DFT results

HSE06-D3(BJ)//r2SCAN+rVV10 predicts that the reaction O-HfBr3* + H2O → O-HfBr2(OH)* + HBr (co-reactant's ligand exchange; following O-H* + HfBr4 → O-HfBr3* + HBr; the grafted Hf is bonded to one O and one OH of the surface) on hydroxylated α-cristobalite SiO$_{2}$(101) with 4.9 single silanols per nm² (1.63 nm² surface cell) (remark: r2SCAN+rVV10 missed its lab check on barriers) has an activation energy from the adsorbed state of 1.08 eV, a transition-state energy relative to the separated reactants of 0.14 eV, an E$_{b}$,rev referenced to the adsorbed products of 0.02 eV and an overall energy barrier including desorption (largest rise from any state to a later one) of 1.27 eV.

optB88-vdW//r2SCAN+rVV10 predicts that the reaction Si-H* + Ru(dmpd)2 → Si-Ru(dmpd)* + Hdmpd (with further changes of bonds; Ru(dmpd)2 = bis(2,4-dimethylpentadienyl)ruthenium) on H-terminated Si(100)-(2×1), one H per surface dimer atom (1.18 nm² supercell) (remark: r2SCAN+rVV10 missed its lab check on barriers; a lower path may exist; crowded by its periodic images; the saddle may be that of another motion) has an activation barrier from the adsorbed state of 1.20 eV and a transition-state energy relative to the separated reactants of 0.40 eV.